Stillinger-Weber (force field) predicts that Cd5Hg3S7Se (R3m) has a VRH shear modulus G of 33.08 GPa, a polycrystalline Young's modulus (Hill) of 84.23 GPa, a single-crystal elastic constant C11 of 109.2 GPa, a single-crystal elastic constant C12 of 38.99 GPa, a single-crystal elastic constant C13 of 36.71 GPa and a single-crystal elastic constant C33 of 114.0 GPa.
DFT-LDA gives Zr₂GeSiO₈ (#115) (+1.5% equibiaxial strain in (100)) (remark: doubtful) a harmonic mean of the directional hole effective masses of 2.323 mₑ.
SCAN predicts that Cs₂TlBiF₆ (#225) has a harmonic mean of the directional hole effective masses of 0.342 mₑ.
SevenNet-0 (machine-learned potential) gives GaAl₂BAs₄ (#156) a bulk modulus of 67 GPa.
MACE-MPA-0 (machine-learned potential) gives Ge2CSe6 (C222) (remark: doubtful: it relaxed to a cell whose proportions differ from the given one's by over 8%; without LO-TO splitting) a maximum zone-center phonon frequency (no LO-TO splitting) of 398 1/cm.
HSE06 hybrid DFT gives SnGeTi2O8 (Pmmm) (+0.8% uniaxial strain along [001]) a computed direct band gap of 3.048 eV.
DFT (PBEsol) gives B₂NP (#115) a volume per atom of 8.7 A^3/atom.
PBE+U predicts that CaNdCoO₄ (#63) has an a-axis length of 5.299 angstrom, a cell length b of 11.94 angstrom and a cell parameter along the c axis of 5.311 angstrom.
DFT (PBEsol) predicts that MnCoPtNi (#74) (-3% equibiaxial strain in (001)) (remark: doubtful) has a mean NN distance of 2.530 angstrom and a d_min(Pt–first shell) of 2.530 angstrom.
MACE-MPA-0 (machine-learned potential) gives Li2BiAsO6 (P4/m) (remark: without LO-TO splitting) a maximum zone-center phonon frequency (no LO-TO splitting) of 760 1/cm.
RPBE predicts that ordered Zr₀.₅Ti₀.₅N (#123) has an electronic density of states near the Fermi level (within about 0.2 eV) of 0.436 states/eV per atom and an average Fermi velocity of 7.065 10⁵ m/s.
r2SCAN meta-GGA gives Lu₂Si₃N₄O₃ (#113) a min. optical phonon freq. at Γ (imag. as negative) of 60.28 1/cm.